First-principles data

Task: estimate the r²SCAN + SOC result for hole-type charge carriers in Ca$_{2}$Hf$_{3}$O$_{8}$ (C2/m).
Answer: thermoelectric power (TEP) at 300 K with doping of 1e+18 per cubic centimetre 747 μV K⁻¹, thermoelectric power (TEP) at 300 K with doping of 1e+19 per cubic centimetre 548 μV K⁻¹, thermoelectric power (TEP) at 300 K with doping of 1e+20 per cubic centimetre 351 μV K⁻¹ and thermoelectric power (TEP) at 300 K with doping of 1e+21 per cubic centimetre 161 μV K⁻¹

Q: What does r²SCAN + SOC give for holes in β-PtO2 (Pnnm) (remark: The undoped crystal's own electrons and holes change the coefficient by 10 μV/K or more up to 10¹⁸ per cm³ at 600 K and up to 10²⁰ at 900 K, and the second set's often at heavier doping and lower temperature too. Those values, of which some even have their sign reversed, hang on the gap, and on giving electrons and holes the same relaxation time. r2SCAN usually makes a gap too narrow. HSE06 gives these bands a gap of 2.04 eV)?
A: The thermoelectric power (TEP) at 300 K with doping of 1e+18 per cubic centimetre is 716 μV K⁻¹, the thermoelectric power (TEP) at 300 K with doping of 1e+19 per cubic centimetre is 518 μV K⁻¹, the thermoelectric power (TEP) at 300 K with doping of 1e+20 per cubic centimetre is 324 μV K⁻¹ and the thermoelectric power (TEP) at 300 K with doping of 1e+21 per cubic centimetre is 153 μV K⁻¹.

Task: estimate the r²SCAN + SOC result for holes in CaAuScSe3 (P21/m) (remark: The undoped crystal's own electrons and holes change the coefficient by 10 μV/K or more up to 10¹⁹ per cm³ at 300 K, up to 10²⁰ at 600 K and up to 10²⁰ at 900 K, and the second set's often at heavier doping and lower temperature too. Those values hang on the gap, and on giving electrons and holes the same relaxation time. r2SCAN usually makes a gap too narrow. HSE06 gives these bands a gap of 0.18 eV).
Answer: thermoelectric power (TEP) at 300 K with doping of 1e+18 per cubic centimetre 35 μV K⁻¹, thermoelectric power (TEP) at 300 K with doping of 1e+19 per cubic centimetre 74 μV K⁻¹, thermoelectric power (TEP) at 300 K with doping of 1e+20 per cubic centimetre 92 μV K⁻¹ and thermoelectric power (TEP) at 300 K with doping of 1e+21 per cubic centimetre 2 μV K⁻¹

Q: What does r²SCAN + SOC give for n-type conduction in Ag$_{2}$CdSiSeS$_{3}$ (Cm)?
A: The thermoelectric power (TEP) at 300 K with doping of 1e+18 per cubic centimetre is -288 μV K⁻¹, the thermoelectric power (TEP) at 300 K with doping of 1e+19 per cubic centimetre is -117 μV K⁻¹ and the thermoelectric power (TEP) at 300 K with doping of 1e+20 per cubic centimetre is -32 μV K⁻¹.

Task: estimate the HSE06 + SOC result for hole-type charge carriers in ordered Ga$_{0.25}$Al$_{0.75}$N (Pm).
Answer: thermoelectric power (TEP) at 300 K with doping of 1e+18 per cubic centimetre 633 μV K⁻¹, thermoelectric power (TEP) at 300 K with doping of 1e+19 per cubic centimetre 435 μV K⁻¹, thermoelectric power (TEP) at 300 K with doping of 1e+20 per cubic centimetre 245 μV K⁻¹ and thermoelectric power (TEP) at 300 K with doping of 1e+21 per cubic centimetre 100 μV K⁻¹

Task: estimate the HSE06 + SOC result for n-type conduction in TlPt$_{2}$Se$_{3}$ (P-3m1).
Answer: thermoelectric power (TEP) at 300 K with doping of 1e+18 per cubic centimetre -548 μV K⁻¹, thermoelectric power (TEP) at 300 K with doping of 1e+19 per cubic centimetre -352 μV K⁻¹, thermoelectric power (TEP) at 300 K with doping of 1e+20 per cubic centimetre -173 μV K⁻¹ and thermoelectric power (TEP) at 300 K with doping of 1e+21 per cubic centimetre -59 μV K⁻¹

Q: What does r²SCAN + SOC give for holes in perovskite BaZrS3 (Pnma) (remark: The undoped crystal's own electrons and holes change the coefficient by 10 μV/K or more up to 10¹⁸ per cm³ at 900 K, and the second set's often at heavier doping and lower temperature too. Those values hang on the gap, and on giving electrons and holes the same relaxation time. r2SCAN usually makes a gap too narrow. HSE06 gives these bands a gap of 1.75 eV)?
A: The thermoelectric power (TEP) at 300 K with doping of 1e+18 per cubic centimetre is 639 μV K⁻¹, the thermoelectric power (TEP) at 300 K with doping of 1e+19 per cubic centimetre is 445 μV K⁻¹, the thermoelectric power (TEP) at 300 K with doping of 1e+20 per cubic centimetre is 271 μV K⁻¹ and the thermoelectric power (TEP) at 300 K with doping of 1e+21 per cubic centimetre is 119 μV K⁻¹.

Task: estimate the r²SCAN + SOC result for hole-type charge carriers in orthorhombic palladium diselenide (Pbca) (remark: The undoped crystal's own electrons and holes change the coefficient by 10 μV/K or more up to 10²⁰ per cm³ at 300 K, up to 10²⁰ at 600 K and up to 10²⁰ at 900 K, and the second set's often at heavier doping and lower temperature too. Those values, of which some even have their sign reversed, hang on the overlap, and on giving electrons and holes the same relaxation time. r2SCAN can close a real gap. HSE06 gives these bands a gap of 0.57 eV).
Answer: thermoelectric power (TEP) at 300 K with doping of 1e+18 per cubic centimetre -39 μV K⁻¹, thermoelectric power (TEP) at 300 K with doping of 1e+19 per cubic centimetre -14 μV K⁻¹, thermoelectric power (TEP) at 300 K with doping of 1e+20 per cubic centimetre 98 μV K⁻¹ and thermoelectric power (TEP) at 300 K with doping of 1e+21 per cubic centimetre 24 μV K⁻¹

Task: estimate the r²SCAN + SOC result for holes in KMgH9C2O10 (P-1) (remark: The holes are so heavy that they may hop rather than move in bands, which the calculation assumes).
Answer: thermoelectric power (TEP) at 300 K with doping of 1e+18 per cubic centimetre 797 μV K⁻¹, thermoelectric power (TEP) at 300 K with doping of 1e+19 per cubic centimetre 598 μV K⁻¹, thermoelectric power (TEP) at 300 K with doping of 1e+20 per cubic centimetre 400 μV K⁻¹ and thermoelectric power (TEP) at 300 K with doping of 1e+21 per cubic centimetre 196 μV K⁻¹

Q: What does r²SCAN + SOC give for electrons in Janus SnSeS (P3m1) (remark: The undoped crystal's own electrons and holes change the coefficient by 10 μV/K or more up to 10¹⁸ per cm³ at 900 K, and the second set's often at heavier doping and lower temperature too. Those values hang on the gap, and on giving electrons and holes the same relaxation time. r2SCAN usually makes a gap too narrow. HSE06 gives these bands a gap of 1.48 eV)?
A: The thermoelectric power (TEP) at 300 K with doping of 1e+18 per cubic centimetre is -548 μV K⁻¹, the thermoelectric power (TEP) at 300 K with doping of 1e+19 per cubic centimetre is -351 μV K⁻¹, the thermoelectric power (TEP) at 300 K with doping of 1e+20 per cubic centimetre is -167 μV K⁻¹ and the thermoelectric power (TEP) at 300 K with doping of 1e+21 per cubic centimetre is -42 μV K⁻¹.

Q: What does HSE06 + SOC give for n-type conduction in RbLiS (P4/nmm)?
A: The thermoelectric power (TEP) at 300 K with doping of 1e+18 per cubic centimetre is -354 μV K⁻¹, the thermoelectric power (TEP) at 300 K with doping of 1e+19 per cubic centimetre is -169 μV K⁻¹ and the thermoelectric power (TEP) at 300 K with doping of 1e+20 per cubic centimetre is -49 μV K⁻¹.

Task: estimate the HSE06 + SOC result for hole-type charge carriers in fluornatrocoulsellite (Na$_{3}$CaMg$_{3}$AlF$_{14}$) (remark: The holes are so heavy that they may hop rather than move in bands, which the calculation assumes).
Answer: thermoelectric power (TEP) at 300 K with doping of 1e+18 per cubic centimetre 797 μV K⁻¹, thermoelectric power (TEP) at 300 K with doping of 1e+19 per cubic centimetre 599 μV K⁻¹, thermoelectric power (TEP) at 300 K with doping of 1e+20 per cubic centimetre 400 μV K⁻¹ and thermoelectric power (TEP) at 300 K with doping of 1e+21 per cubic centimetre 202 μV K⁻¹

Q: What does r²SCAN + SOC give for electrons in BiTa3O9 (P21/m)?
A: The thermoelectric power (TEP) at 300 K with doping of 1e+18 per cubic centimetre is -636 μV K⁻¹, the thermoelectric power (TEP) at 300 K with doping of 1e+19 per cubic centimetre is -439 μV K⁻¹, the thermoelectric power (TEP) at 300 K with doping of 1e+20 per cubic centimetre is -254 μV K⁻¹ and the thermoelectric power (TEP) at 300 K with doping of 1e+21 per cubic centimetre is -111 μV K⁻¹.

Task: estimate the r²SCAN + SOC result for n-type conduction in double perovskite Ba$_{2}$ScSbO$_{6}$.
Answer: thermoelectric power (TEP) at 300 K with doping of 1e+18 per cubic centimetre -518 μV K⁻¹, thermoelectric power (TEP) at 300 K with doping of 1e+19 per cubic centimetre -322 μV K⁻¹, thermoelectric power (TEP) at 300 K with doping of 1e+20 per cubic centimetre -142 μV K⁻¹ and thermoelectric power (TEP) at 300 K with doping of 1e+21 per cubic centimetre -38 μV K⁻¹

Q: What does r²SCAN + SOC give for n-type conduction in ordered Mg$_{0.5}$Cd$_{0.5}$Te (Pmn2$_{1}$)?
A: The thermoelectric power (TEP) at 300 K with doping of 1e+18 per cubic centimetre is -265 μV K⁻¹, the thermoelectric power (TEP) at 300 K with doping of 1e+19 per cubic centimetre is -102 μV K⁻¹ and the thermoelectric power (TEP) at 300 K with doping of 1e+20 per cubic centimetre is -27 μV K⁻¹.

Task: estimate the HSE06 + SOC result for electrons in monoclinic Cu2GeS3 (Cc).
Answer: thermoelectric power (TEP) at 300 K with doping of 1e+18 per cubic centimetre -291 μV K⁻¹, thermoelectric power (TEP) at 300 K with doping of 1e+19 per cubic centimetre -122 μV K⁻¹, thermoelectric power (TEP) at 300 K with doping of 1e+20 per cubic centimetre -65 μV K⁻¹ and thermoelectric power (TEP) at 300 K with doping of 1e+21 per cubic centimetre -40 μV K⁻¹

Q: What does r²SCAN + SOC give for n-type conduction in lanthanum disilicate (P1) (remark: The electrons are so heavy that they may hop rather than move in bands, which the calculation assumes)?
A: The thermoelectric power (TEP) at 300 K with doping of 1e+18 per cubic centimetre is -712 μV K⁻¹, the thermoelectric power (TEP) at 300 K with doping of 1e+19 per cubic centimetre is -514 μV K⁻¹, the thermoelectric power (TEP) at 300 K with doping of 1e+20 per cubic centimetre is -316 μV K⁻¹ and the thermoelectric power (TEP) at 300 K with doping of 1e+21 per cubic centimetre is -117 μV K⁻¹.

Task: estimate the r²SCAN + SOC result for n-type conduction in Ba$_{2}$NF (R-3m) (remark: The undoped crystal's own electrons and holes change the coefficient by 10 μV/K or more up to 10¹⁸ per cm³ at 900 K, and the second set's often at heavier doping and lower temperature too. Those values hang on the gap, and on giving electrons and holes the same relaxation time. r2SCAN usually makes a gap too narrow. HSE06 gives these bands a gap of 1.89 eV).
Answer: thermoelectric power (TEP) at 300 K with doping of 1e+18 per cubic centimetre -527 μV K⁻¹, thermoelectric power (TEP) at 300 K with doping of 1e+19 per cubic centimetre -330 μV K⁻¹, thermoelectric power (TEP) at 300 K with doping of 1e+20 per cubic centimetre -149 μV K⁻¹ and thermoelectric power (TEP) at 300 K with doping of 1e+21 per cubic centimetre -40 μV K⁻¹

Q: What does HSE06 + SOC give for hole-type charge carriers in Ga$_{2}$GeSe (I-42d)?
A: The thermoelectric power (TEP) at 300 K with doping of 1e+18 per cubic centimetre is 503 μV K⁻¹, the thermoelectric power (TEP) at 300 K with doping of 1e+19 per cubic centimetre is 310 μV K⁻¹, the thermoelectric power (TEP) at 300 K with doping of 1e+20 per cubic centimetre is 154 μV K⁻¹ and the thermoelectric power (TEP) at 300 K with doping of 1e+21 per cubic centimetre is 55 μV K⁻¹.

Q: What does HSE06 + SOC give for holes in 1T-SnSe2 (P-3m1)?
A: The thermoelectric power (TEP) at 300 K with doping of 1e+18 per cubic centimetre is 621 μV K⁻¹, the thermoelectric power (TEP) at 300 K with doping of 1e+19 per cubic centimetre is 423 μV K⁻¹, the thermoelectric power (TEP) at 300 K with doping of 1e+20 per cubic centimetre is 234 μV K⁻¹ and the thermoelectric power (TEP) at 300 K with doping of 1e+21 per cubic centimetre is 79 μV K⁻¹.

Task: estimate the r²SCAN + SOC result for n-type conduction in PrAuGe (P6$_{3}$mc) (remark: The undoped crystal's own electrons and holes change the coefficient by 10 μV/K or more up to 10²¹ per cm³ at 300 K, up to 10²¹ at 600 K and up to 10²¹ at 900 K, and the second set's often at heavier doping and lower temperature too. Those values hang on the overlap, and on giving electrons and holes the same relaxation time. r2SCAN can close a real gap. In the DFT code and without spin-orbit coupling, HSE06 gives these bands no gap).
Answer: thermoelectric power (TEP) at 300 K with doping of 1e+18 per cubic centimetre -7 μV K⁻¹, thermoelectric power (TEP) at 300 K with doping of 1e+19 per cubic centimetre -7 μV K⁻¹, thermoelectric power (TEP) at 300 K with doping of 1e+20 per cubic centimetre -7 μV K⁻¹ and thermoelectric power (TEP) at 300 K with doping of 1e+21 per cubic centimetre -10 μV K⁻¹

Q: What does HSE06 + SOC give for n-type conduction in CdBeSe$_{2}$ (Pna2$_{1}$)?
A: The thermoelectric power (TEP) at 300 K with doping of 1e+18 per cubic centimetre is -282 μV K⁻¹, the thermoelectric power (TEP) at 300 K with doping of 1e+19 per cubic centimetre is -113 μV K⁻¹ and the thermoelectric power (TEP) at 300 K with doping of 1e+20 per cubic centimetre is -30 μV K⁻¹.

Q: What does HSE06 + SOC give for hole-type charge carriers in YAuO$_{3}$ (Pbcm)?
A: The thermoelectric power (TEP) at 300 K with doping of 1e+18 per cubic centimetre is 688 μV K⁻¹, the thermoelectric power (TEP) at 300 K with doping of 1e+19 per cubic centimetre is 490 μV K⁻¹, the thermoelectric power (TEP) at 300 K with doping of 1e+20 per cubic centimetre is 297 μV K⁻¹ and the thermoelectric power (TEP) at 300 K with doping of 1e+21 per cubic centimetre is 129 μV K⁻¹.

Task: estimate the r²SCAN + SOC result for hole-type charge carriers in BaCd$_{2}$Ge$_{2}$ (I4/mmm) (remark: The undoped crystal's own electrons and holes change the coefficient by 10 μV/K or more up to 10²¹ per cm³ at 300 K, up to 10²¹ at 600 K and up to 10²¹ at 900 K, and the second set's often at heavier doping and lower temperature too. Those values, of which some even have their sign reversed, hang on the overlap, and on giving electrons and holes the same relaxation time. r2SCAN can close a real gap).
Answer: thermoelectric power (TEP) at 300 K with doping of 1e+18 per cubic centimetre 2 μV K⁻¹, thermoelectric power (TEP) at 300 K with doping of 1e+19 per cubic centimetre 2 μV K⁻¹, thermoelectric power (TEP) at 300 K with doping of 1e+20 per cubic centimetre 4 μV K⁻¹ and thermoelectric power (TEP) at 300 K with doping of 1e+21 per cubic centimetre 7 μV K⁻¹